Calculated properties

compound	symmetry	case	functional	remark	result
CuAu-ordered GaInP2	-	at T = 600 K	r2SCAN meta-GGA	-	κL 23 W/m·K; isotopically pure lattice thermal conductivity 23 W/m·K; κL at 100 nm grain size 9.3 W/m·K; lattice thermal diffusivity 13 mm²/s; isochoric heat capacity Cv 1.76 MJ/(m³ K); heat-capacity-weighted anharmonic linewidth (% of frequency) 0.82
intermetallic Mn3Sn2	Pnma	at T = 600 K	r2SCAN meta-GGA	metallic, and in good metals electrons carry most of the heat; by PBEsol, their part is 5.6 W/(m K) at 300 K; the lattice part leaves out scattering by electrons, so may be too high	κL,a 1.1 W/m·K; lattice thermal conductivity along the b axis 1.1 W/m·K; phonon thermal conductivity parallel to c 1.1 W/m·K
Fe2TaTe3	P21/m	at 600 K	r2SCAN+rVV10	metallic, and in good metals electrons carry most of the heat; the lattice part leaves out scattering by electrons, so may be too high	κL 1.4 W/m·K; isotopically pure lattice thermal conductivity 1.4 W/m·K; κL at 100 nm grain size 1.1 W/m·K; lattice thermal diffusivity 0.80 mm²/s; isochoric heat capacity Cv 1.72 MJ/(m³ K); heat-capacity-weighted anharmonic linewidth (% of frequency) 4.2
scandium carbide (Sc3C4)	P4/mnc	at T = 600 K	r2SCAN meta-GGA	metallic, and in good metals electrons carry most of the heat; the lattice part leaves out scattering by electrons, so may be too high	κL,a 4.4 W/m·K; lattice thermal conductivity along the b axis 4.4 W/m·K; phonon thermal conductivity parallel to c 2.9 W/m·K
Sr6Se5S	C2/m	at T = 600 K	r2SCAN+rVV10	-	κL 4.3 W/m·K; isotopically pure lattice thermal conductivity 4.4 W/m·K; κL at 100 nm grain size 3.2 W/m·K; lattice thermal diffusivity 3.1 mm²/s; isochoric heat capacity Cv 1.38 MJ/(m³ K); heat-capacity-weighted anharmonic linewidth (% of frequency) 2.2
Ho3CuSiS7	P63	at 600 K	r2SCAN meta-GGA	-	κL,a 1.0 W/m·K; lattice thermal conductivity along the b axis 1.0 W/m·K; phonon thermal conductivity parallel to c 1.2 W/m·K
LuAgSe2	P212121	at 300 K	r2SCAN meta-GGA	-	κL 0.84 W/m·K; isotopically pure lattice thermal conductivity 0.84 W/m·K; κL at 100 nm grain size 0.65 W/m·K; lattice thermal diffusivity 0.50 mm²/s; isochoric heat capacity Cv 1.68 MJ/(m³ K); heat-capacity-weighted anharmonic linewidth (% of frequency) 5.8
BaSc2P4O14	P-1	at T = 600 K	r2SCAN meta-GGA	-	κL 1.5 W/m·K; isotopically pure lattice thermal conductivity 1.5 W/m·K; κL at 100 nm grain size 1.4 W/m·K; lattice thermal diffusivity 0.61 mm²/s; isochoric heat capacity Cv 2.46 MJ/(m³ K); heat-capacity-weighted anharmonic linewidth (% of frequency) 4.0
Fe2SeS3	Pm	at T = 600 K	r2SCAN meta-GGA	-	κL,a 11 W/m·K; lattice thermal conductivity along the b axis 18 W/m·K; phonon thermal conductivity parallel to c 11 W/m·K
nickel boride (Ni2B)	I4/mcm	at T = 600 K	r2SCAN meta-GGA	metallic, and in good metals electrons carry most of the heat; by r2SCAN, their part is 90 W/(m K) at 300 K; the lattice part leaves out scattering by electrons, so may be too high	κL 6.5 W/m·K; isotopically pure lattice thermal conductivity 6.7 W/m·K; κL at 100 nm grain size 5.3 W/m·K; lattice thermal diffusivity 1.4 mm²/s; isochoric heat capacity Cv 4.61 MJ/(m³ K); heat-capacity-weighted anharmonic linewidth (% of frequency) 4.2
MgNi2O3	P-3m1	at 300 K	r2SCAN+U	-	κL 23 W/m·K; isotopically pure lattice thermal conductivity 24 W/m·K; κL at 100 nm grain size 13 W/m·K; lattice thermal diffusivity 6.5 mm²/s; isochoric heat capacity Cv 3.53 MJ/(m³ K); heat-capacity-weighted anharmonic linewidth (% of frequency) 1.1
strontium holmium rhodium oxide (Sr3HoRhO6)	R-3c	at T = 300 K	r2SCAN meta-GGA	-	κL 5.4 W/m·K; isotopically pure lattice thermal conductivity 5.5 W/m·K; κL at 100 nm grain size 3.8 W/m·K; lattice thermal diffusivity 2.2 mm²/s; isochoric heat capacity Cv 2.44 MJ/(m³ K); heat-capacity-weighted anharmonic linewidth (% of frequency) 1.7